Simulation summary

## In4Te2SeS in Pm
PBE+D3(BJ) results
average volume per atom: 32 Å³/atom

## TaVRu2 intermetallic in P4/mmm
PBEsol results
compression modulus: 273 GPa